[DFT (LDA)] Si-doped rutile TiO2 (1 Si replacing Ti in 8 formula units), (101) film coherently strained to MoO2, space group P1 (remark: not checked against measurements): calculated band gap = 2.2 eV
[HSE06 on r2SCAN+rVV10 geometries] Zr-doped rutile TiO2 (1 Zr replacing Ti in 8 formula units), (001) layer biaxially strained by +2%, C2 space group (remark: not checked against measurements): calculated band gap = 3.6 eV
[HSE06 on r2SCAN+rVV10 geometries] Cd-doped layered hexagonal ZnO (50% of cation sites, layers held flat), fully relaxed Zn24Cd24O48 supercell, one special quasi-random structure (remark: this method missed its lab check): calculated band gap (counting any defect levels) = 1.6 eV
[optB86b-vdW] a bilayer of WSSe (Se-W-S from the bottom) on MoSe2 in AbA BaB stacking, sites lettered from the bottom, anions in capitals, strained to a common lattice (remark: not checked against measurements): calculated band gap = 1.2 eV
[HSE06 on r2SCAN+rVV10 geometries] Ge-doped polar orthorhombic ZrO2 (Pca2₁) with Ge on 6.25% of cation sites, (111) thin film under 0% biaxial strain, one quasirandom Zr30Ge2O64 supercell (remark: not checked against measurements): calculated band gap (counting any defect levels) = 5.5 eV
[DFT-PBEsol] ZrO2 in the tetragonal P42/nmc structure with Be replacing 6.25% of the cations, charge-balanced by vacancies on 3.12% of the O sites, fully relaxed Zr30Be2O62 supercell, one special quasi-random structure (remark: not checked against measurements): calculated band gap (counting any defect levels) = 4.0 eV
[HSE06 on r2SCAN+rVV10 geometries] (11-20)-oriented 180° domain wall in BN with the wurtzite structure, inversion domain boundary of armchair type, -2% equibiaxial strain ⊥ c (remark: not checked against measurements; small changes of the gap are unreliable): calculated band gap (of a single domain, on the supercell's k-mesh) = 6.3 eV, calculated band gap (with the walls, on the supercell's k-mesh) = 6.3 eV, valence band edge relative to a single domain's = -0.03 eV, conduction band edge relative to a single domain's = -0.04 eV
[DFT-r2SCAN] Ti-doped antipolar orthorhombic Pbca Hf0.5Zr0.5O2 with 6.25% of the cation sites occupied by Ti, coherent with the (001) plane of the polar phase at -2% biaxial strain, in its own most stable orientation, one SQS supercell (Hf15Zr15Ti2O64) (remark: not checked against measurements): calculated band gap (counting any defect levels) = 3.4 eV
[DFT-PBEsol] (001) rs-MgO/rs-BeO SL, 2 and 1 cation planes in turn, stress-free, space group Cc (remark: not checked against measurements; the rock-salt cell is probably only metastable; functionals give different forms of the rock-salt cell; functionals give different space groups): calculated band gap = 4.5 eV
[r2SCAN+rVV10] HfO2:Sc (6.25 cat%) in the monoclinic P21/c phase with compensating V_O on 1.56% of sites, coherent with the (001) plane of the polar phase at +2% biaxial strain, in its own most stable orientation, one SQS supercell (Hf30Sc2O63) (remark: not checked against measurements): calculated band gap (counting any defect levels) = 4.0 eV
[HSE06 on r2SCAN+rVV10 geometries] monoclinic (P21/c) Hf0.5Zr0.5O2 where Y and Ti occupy 6.25% and 3.12% of the cation sites and compensating vacancies occupy 1.56% of the O sites, fully relaxed Zr15Hf14Y2TiO63 supercell, one special quasi-random structure (remark: not checked against measurements): calculated band gap (counting any defect levels) = 4.3 eV
[DFT-HSE06] Hf0.5Zr0.5O2:(La,F) in the polar Pca2₁ phase, 3.12% cation-site La and 1.56% anion-site F, fully relaxed Zr16Hf15LaO63F supercell, one special quasi-random structure (remark: not checked against measurements): calculated band gap (counting any defect levels) = 5.7 eV
[HSE06 on r2SCAN+rVV10 geometries] polar orthorhombic (Pca21) Hf0.5Zr0.5O2 with Gd on 12.5% of the cation sites, Ti on 6.25% of the cation sites and compensating vacancies on 3.12% of the O sites, stress-free, one quasi-random Hf13Zr13Gd4Ti2O62 cell, lowest unconstrained path found for polarization reversal in 32 formula units (remark: the polar phase is strongly distorted; 4f levels left out): calculated band gap (at the transition state) = 4.7 eV
[HSE06 on r2SCAN+rVV10 geometries] antipolar orthorhombic (Pbca) ZrO2 with La on 6.25% of the cation sites, Ga on 6.25% of the cation sites and compensating vacancies on 3.12% of the O sites, stress-free, one quasi-random Zr28La2Ga2O62 cell (remark: not checked against measurements): calculated band gap (counting any defect levels) = 5.2 eV
[HSE06 on r2SCAN+rVV10 geometries] polar orthorhombic (Pca21) HfO2 with Gd on 6.25% of the cation sites and Ta on 6.25% of the cation sites, fully relaxed, one Hf28Gd2Ta2O64 SQS, uniform shift-across (SA) switching path through Pbcm, O passing through the cation planes (remark: 4f levels left out): calculated band gap (at the transition state) = 5.3 eV
[HSE06 on r2SCAN+rVV10 geometries] ZrO2 in the tetragonal P42/nmc structure with Y replacing 6.25% of the cations, charge-balanced by vacancies on 1.56% of the O sites, coherent with the (111) plane of the polar phase at +1% biaxial strain, in its own most stable orientation, one SQS supercell (Zr30Y2O63) (remark: not checked against measurements): calculated band gap (counting any defect levels) = 5.7 eV
[r2SCAN+rVV10] antipolar orthorhombic (Pbca) HfO2 with Se on 6.25% of the anion sites, no external stress, supercell composition Hf32O60Se4 (remark: not checked against measurements): calculated band gap (counting any defect levels) = 2.7 eV
[G0W0@r2SCAN on r2SCAN+rVV10 geometries] polar Pca2₁ orthorhombic HfO2, (001) growth plane, +1% biaxial strain (remark: not checked against measurements): calculated band gap = 6.5 eV
[HSE06 on r2SCAN+rVV10 geometries] perovskite BaSnO3, (110) film at -2% biaxial strain, space group Cmmm (remark: not checked against measurements; functionals give different space groups): calculated band gap = 3.0 eV
[HSE06 on r2SCAN+rVV10 geometries] LaScO3 with the perovskite structure, (111)-oriented film under -2% biaxial strain, space group P21/c (remark: not checked against measurements): calculated band gap = 5.8 eV
[DD-PBE0 on r2SCAN+rVV10 geometries] rocksalt MgO with 1 Mg replaced by Be in a supercell of 16 formula units, epitaxial (001) film at -1% misfit strain, monoclinic Cm (remark: not checked against measurements): calculated band gap = 8.1 eV
[HSE06 on r2SCAN+rVV10 geometries] tetragonal HfO2 in P42/nmc with Y at 12.5% and Ge at 6.25% of the cation sites and O vacancies at 3.12% of the O sites for charge neutrality, fully relaxed Hf26Y4Ge2O62 supercell, one special quasi-random structure (remark: not checked against measurements; the tetragonal cell is distorted, and is tetragonal only on average): calculated band gap (counting any defect levels) = 6.1 eV
[DD-PBE0 on r2SCAN+rVV10 geometries] rutile TiO2 with 4 Sn for Ti in 8 formula units, one quasi-random cell, stress-free, space group Cm (remark: not checked against measurements): calculated band gap = 3.5 eV
[HSE06 on r2SCAN+rVV10 geometries] rs-GaN with 16.7 cation% Zn and 16.7 cation% Zr, fully relaxed Ga32Zn8Zr8N48 supercell, one special quasi-random structure (remark: this method missed its lab check): calculated band gap (counting any defect levels) = 2.7 eV